## Cu2CoSiO5 [No. 4]
r2SCAN+U results
formation energy: -1.52 eV/atom

## Cd2ZnS3 [No. 9]
derived from AMSET without the carriers' screening of phonons (r2SCAN's bands fitted to HSE06's, with spin-orbit coupling), and from the phonons' Boltzmann equation (r2SCAN+rVV10) results
peak figure of merit with holes at 600 K for the lattice scaled from 300 K: 0.232

## La6TcCo [P21/m]
r2SCAN+rVV10 results
formation energy: -0.02 eV/atom

## Ge5Te6 [No. 166]
HSE06 results
formation energy: -0.03 eV/atom

## Bi2ScS4Br(001) surface [No. 62]
r2SCAN+rVV10 results
remark: perhaps lowered by a distortion
surface energy: 0.19 J/m2

## Pt7In [No. 225]
anisotropic Eliashberg theory in r2SCAN results
superconducting temperature by anisotropic Eliashberg theory in r2SCAN: 0.6 K

## Mg2Zn3SeS4 [No. 8], temperature: 300
r2SCAN+rVV10 results
lattice thermal conductivity along c at 300 K by the Boltzmann equation in r2SCAN: 9.55 W/(m K)

## Nb3Bi [No. 223]
r2SCAN+rVV10 results
density: 10.65 g/cm³
energy above competing phases: -30 meV/atom
cohesive energy: 5.79 eV/atom
states at Fermi level: 0.31 per eV per atom